Calculated properties

Compound & Symmetry & Case & Method & Remark & Result \\
\hline
diamond cubic Si & Fd-3m & Au on Si's site next to S on Si's site, in its lowest form at each charge & r²SCAN & one charge would lose its carrier to a band & (0/-1) acceptor level above the valence band 0.78 eV; rate of change with pressure of E$_T$ − E$_V$ for the (0/-1) level -5 meV/GPa; pressure coefficient of the depth of the (0/-1) charge transition level below the conduction band edge -13 meV/GPa \\
zinc-blende Si$_{0.5}$Ge$_{0.5}$ & - & $\mathrm{V_{Ge}}$-$\mathrm{P_{Ge}}$ associate, ordered alloy, total magnetic moment 0 μB for q = +1 and 1 μB for q = 0, metastable configuration for q = 0 & HISS & the same atoms are lower as another defect; this method missed its lab check & (+1/0) donor level above the valence band 0.22 eV; (+1/0) donor level below the conduction band 1.13 eV \\
MgAl2O4 spinel & Fd-3m & S on O's site & DD-RSH-CAM & the host's gap may be too wide & (+4/+2) transition level above the valence band 2.62 eV; (+4/+2) transition level below the conduction band 6.62 eV; (+2/0) transition level above the valence band 2.95 eV; (+2/0) transition level below the conduction band 6.29 eV \\
excess Ir atom in non-crystalline GeS$_2$ & - & mean of per-cell minimum-energy sites & HSE06 on r²SCAN geometries & not checked against measurements; a learned potential made the glass; the guest binds to a flaw of the glass in some cells; a charge between them is left out, as it didn't stay on the guest; inside a band & (+3/+1) transition level above the valence band -0.21 eV \\
diamond (C) & - & $\mathrm{H_{i}}$-$\mathrm{V_{C}}$ associate, total spin moment of 0 μB in the +1 charge state and 1 μB in the 0 charge state & DD-r²SCAN & may be a broken-symmetry spin state & (+1/0) donor level above the valence band 0.47 eV; (+1/0) donor level below the conduction band 5.12 eV \\
zircon-type ZrSiO$_4$ & - & $\mathrm{Cu_{Si}}$ & HSE06 & less sure for a partly filled d or f shell; the host's gap may be too narrow; this method missed its lab check & (+1/0) donor level above the valence band 0.50 eV; (+1/0) donor level below the conduction band 5.96 eV; (0/-1) acceptor level above the valence band 1.16 eV; (0/-1) acceptor level below the conduction band 5.30 eV; (-1/-2) double acceptor level above the valence band 2.60 eV; (-1/-2) double acceptor level below the conduction band 3.86 eV \\
rutile TiO$_2$ & P4$_2$/mnm, No. 136 & $\mathrm{Ir_{Ti}}$, total spin moment of 0 μB in the -1 charge state and 1 μB in the -2 charge state & HISS & depends on the cell's size; this method missed its lab check & (-1/-2) double acceptor level above the valence band 3.38 eV; (-1/-2) double acceptor level below the conduction band 0.78 eV \\
CuAu-I ordered In$_{0.5}$Ga$_{0.5}$As & P$\bar{4}$m2, No. 115 & $\mathrm{Re_{Ga}}$, total spin moment of 1 μB in the +1 charge state and 0 μB in the 0 charge state & r²SCAN & one charge would lose its carrier to a band; this method missed its lab check & (+1/0) donor level above the valence band 0.30 eV; (+1/0) donor level below the conduction band -0.01 eV \\
baddeleyite (ZrO$_2$) & - & $\mathrm{Ti_{Zr}}$-$\mathrm{Mg_{Zr}}$ associate, most stable configuration of each charge state & r²SCAN & not checked against measurements & (0/-2) transition level above the valence band 0.55 eV; rate of change with pressure of E$_T$ − E$_V$ for the (0/-2) level 7 meV/GPa; pressure coefficient of the depth of the (0/-2) charge transition level below the conduction band edge -6 meV/GPa \\
C-type Y$_2$O$_3$ & - & $\mathrm{Fe_{Y}}$, 6-coordinate Y site, mean Y–O bond length 2.28 Å, spin-only moments 3 μB (charge +2) and 4 μB (charge +1) & HISS & this method missed its lab check & (+2/+1) double donor level above the valence band 0.76 eV; (+2/+1) double donor level below the conduction band 5.66 eV \\
cristobalite-like GeSe$_2$ & I$\bar{4}$2d, No. 122 & $\mathrm{Ba_{Ge}}$ & HSE06 & a charge may not be stable; the host's gap may be too narrow & (+2/+1) double donor level above the valence band 0.61 eV; (+2/+1) double donor level below the conduction band 1.83 eV; (+1/0) donor level above the valence band 0.70 eV; (+1/0) donor level below the conduction band 1.75 eV \\
rutile MgF$_2$ & P4$_2$/mnm, No. 136 & $\mathrm{Ru_{i}}$ & DD-RSH-CAM & a lower state may be missing; less sure for a partly filled d or f shell; the host's gap may be too wide; this method missed its lab check & (+3/+2) triple donor level above the valence band 6.40 eV; (+3/+2) triple donor level below the conduction band 7.81 eV; (+2/+1) double donor level above the valence band 8.57 eV; (+2/+1) double donor level below the conduction band 5.64 eV; (+1/0) donor level above the valence band 10.56 eV; (+1/0) donor level below the conduction band 3.65 eV \\
rhombohedral YOF & R-3m & Br on O's site & DD-RSH-CAM & the carriers may be the host's own; the host's gap may be too wide; this method missed its lab check & (+1/0) donor level above the valence band 6.82 eV; (+1/0) donor level below the conduction band 1.70 eV \\
B-Ta$_2$O$_5$ & - & $\mathrm{Cr_{Ta}}$ & DD-RSH-CAM & less sure for a partly filled d or f shell; this method missed its lab check & (+1/-1) transition level above the valence band 1.70 eV; (+1/-1) transition level below the conduction band 3.94 eV \\
luzonite-type Ga$_{0.75}$Al$_{0.25}$As & - & $\mathrm{Co_{i}}$, alloy with an ordered atomic arrangement & DD-RSH-CAM & a lower state may be missing; less sure for a partly filled d or f shell; this method missed its lab check & (+2/+1) double donor level above the valence band 0.35 eV; (+2/+1) double donor level below the conduction band 1.54 eV \\
wurtzite ZnO & P6$_3$mc, No. 186 & $\mathrm{Ru_{Zn}}$, μ$_{tot}$(q = +2) = 4 μB, μ$_{tot}$(q = +1) = 5 μB, q = +2 in a metastable atomic configuration & DD-r²SCAN & - & (+2/+1) double donor level above the valence band 1.32 eV; (+2/+1) double donor level below the conduction band 2.03 eV \\